Simulation summary

MoNb2Ni (P4/mmm, No. 123) by DFT (PBEsol) → lowest optical-branch frequency at the BZ center (negative for an imaginary mode) 123.9 cm^-1
Mg4RhAu2Ag (R-3m) by PET-MAD-S 1.6 (machine-learned potential) → lowest optical-branch frequency at the BZ center (negative for an imaginary mode) 58.22 cm^-1
AsBeLi (P63mc, No. 186) by MACE-MPA-0 (machine-learned potential) → lowest optical-branch frequency at the BZ center (negative for an imaginary mode) 133.9 cm^-1
AlIrMnNb (F-43m, No. 216) by DFT (PBEsol) → lowest optical-branch frequency at the BZ center (negative for an imaginary mode) 198.1 cm^-1
Pb6S5Te (C2/m) by MACE-MPA-0 (machine-learned potential) → lowest optical-branch frequency at the BZ center (negative for an imaginary mode) -45.26 cm^-1
LaO6OsRb2 (Fm-3m, No. 225) by MACE-MPA-0 (machine-learned potential) → lowest optical-branch frequency at the BZ center (negative for an imaginary mode) 87.89 cm^-1
AlHg2KS4 (I222, No. 23) by PET-OMAD-S (machine-learned potential) → lowest optical-branch frequency at the BZ center (negative for an imaginary mode) 37.27 cm^-1
Co2PdSi2 (P4/mbm, No. 127) by DFT (PBEsol) → lowest optical-branch frequency at the BZ center (negative for an imaginary mode) 26.30 cm^-1
SrRhZn (P4/nmm) by DFT (PBEsol) → lowest optical-branch frequency at the BZ center (negative for an imaginary mode) 80.97 cm^-1
BaPZn (C2/m, No. 12) by PET-MAD-S 1.6 (machine-learned potential) → lowest optical-branch frequency at the BZ center (negative for an imaginary mode) 65.61 cm^-1
O2Sc4Sn3Y2 (I4/mmm, No. 139) by MACE-MPA-0 (machine-learned potential) → lowest optical-branch frequency at the BZ center (negative for an imaginary mode) 61.26 cm^-1
ordered W0.4Mo0.6S1.8Se0.2 (Cm, No. 8) by rVV10 → lowest optical-branch frequency at the BZ center (negative for an imaginary mode) 55.56 cm^-1
MoV3W3 (P-1, No. 2) by DFT (PBEsol) → lowest optical-branch frequency at the BZ center (negative for an imaginary mode) 128.0 cm^-1
MoNiB2 (P21/m) by MACE-MPA-0 (machine-learned potential) → lowest optical-branch frequency at the BZ center (negative for an imaginary mode) 118.3 cm^-1
Ga4MgSr (P-6m2, No. 187) by DFT (PBEsol) → lowest optical-branch frequency at the BZ center (negative for an imaginary mode) 69.86 cm^-1
RuTi3 (Cmcm, No. 63) by DFT (PBEsol) → lowest optical-branch frequency at the BZ center (negative for an imaginary mode) 124.6 cm^-1
CHfNbSn (P63mc, No. 186) by MACE-MPA-0 (machine-learned potential) → lowest optical-branch frequency at the BZ center (negative for an imaginary mode) 58.78 cm^-1
CdZn4S2Te3 (R3m) by DFT (PBEsol) → lowest optical-branch frequency at the BZ center (negative for an imaginary mode) 27.76 cm^-1
In3P2Sb (Cmc21, No. 36) by PET-OMAD-S (machine-learned potential) → lowest optical-branch frequency at the BZ center (negative for an imaginary mode) 16.55 cm^-1
MgYSc (P4/nmm) by PET-MAD-S 1.6 (machine-learned potential) → lowest optical-branch frequency at the BZ center (negative for an imaginary mode) 70.76 cm^-1
BaFe2O6Sr2 (I4/mmm, No. 139) by DFT (PBEsol) (remark: not the ground state) → lowest optical-branch frequency at the BZ center (negative for an imaginary mode) 84.11 cm^-1
CCrTi (R3m, No. 160) by DFT (PBEsol) → lowest optical-branch frequency at the BZ center (negative for an imaginary mode) 265.9 cm^-1
Ag2AuF6Ga (C2/m, No. 12) by DFT (PBEsol) → lowest optical-branch frequency at the BZ center (negative for an imaginary mode) 60.73 cm^-1
BiTe4Tl5 (C2/m, No. 12) by PET-MAD-S 1.6 (machine-learned potential) → lowest optical-branch frequency at the BZ center (negative for an imaginary mode) 24.71 cm^-1
Ga2GeTe (I-42d, No. 122) by DFT (PBEsol) → lowest optical-branch frequency at the BZ center (negative for an imaginary mode) 53.65 cm^-1
Fe4NiPd4 (I4/mmm, No. 139) by DFT (PBEsol) → lowest optical-branch frequency at the BZ center (negative for an imaginary mode) 103.9 cm^-1
Pt7Sb2Sn (I4/mmm, No. 139) by PET-OMat-S (machine-learned potential) → lowest optical-branch frequency at the BZ center (negative for an imaginary mode) 45.88 cm^-1
Rh8W (I4/mmm, No. 139) by PET-OMAD-S (machine-learned potential) → lowest optical-branch frequency at the BZ center (negative for an imaginary mode) 134.8 cm^-1
In2Pd2Zn (P4/mbm, No. 127) by DFT (PBEsol) → lowest optical-branch frequency at the BZ center (negative for an imaginary mode) 58.06 cm^-1
NbO4Zr (I41md, No. 109) by SevenNet-0 (machine-learned potential) → lowest optical-branch frequency at the BZ center (negative for an imaginary mode) 76.69 cm^-1
FeGe3 (P-1, No. 2) by MACE-MPA-0 (machine-learned potential) → lowest optical-branch frequency at the BZ center (negative for an imaginary mode) 49.63 cm^-1
CoMn8 (I4/mmm, No. 139) by DFT (PBEsol) (remark: not the ground state; doubtful) → lowest optical-branch frequency at the BZ center (negative for an imaginary mode) 124.9 cm^-1